Simulation summary

| Formula | Case | Theory | Remark | Result |
|---|---|---|---|---|
| clean (100)-oriented TiN surface | surface Ti atom (bonded to 5 N, and to O of the adsorbate; level with the adsorbate-free surface's top heavy atom; one of 3 alike) beside the adsorbed product of the step Ti(OiPr)4 → Ti(OiPr)3* + OiPr*, coverage 0.86 per nm² | r2SCAN ΔSCF on r2SCAN+rVV10 geometries | its lab check passed, but had no case like this; not fully relaxed in its magnetic state; the product may have lower forms | core-level Ti 2p3/2 binding-energy shift (relative to the substrate's own line) 0.24 eV; initial-state part of the Ti 2p3/2 shift (relative to the substrate's own line) 0.30 eV; final-state (screening) part of the Ti 2p3/2 shift (relative to the substrate's own line) -0.06 eV |
| bare (001) surface of C54-TiSi2 | surface Ti atom (bonded to 8 Si, and to Cl of the adsorbate; 0.1 Å above the adsorbate-free surface's top heavy atom; one of 3 alike) beside reacted GaCl3 (split into Ga (on Si) and 3 × Cl (on Ti)), coverage 0.64 per nm² | RPBE ΔSCF on r2SCAN+rVV10 geometries | its lab check passed, but had no case like this; the thin slab distorts; the surface is metastable, as it has a lower form; other products may be lower | core-level Ti 2p3/2 binding-energy shift (relative to the substrate's own line) 0.79 eV |
| F-covered anatase TiO2(101) surface with 5.2 nm⁻² terminal and 5.2 nm⁻² bridging F | surface Ti atom (bonded to 2 F and 4 O, and to N of the adsorbate; 1.3 Å below the adsorbate-free surface's top heavy atom) beside intact adsorbed pyridine, coverage 0.86 per nm² | r2SCAN ΔSCF on r2SCAN+rVV10 geometries | its lab check passed, but had no case like this; less sure, as electrons probably drifted into a level that the hole pulls down; less sure for a transition metal in a compound | core-level Ti 2p3/2 binding-energy shift (relative to the substrate's own line) 0.53 eV; final-state (screening) part of the Ti 2p3/2 shift (relative to the substrate's own line) 0.18 eV |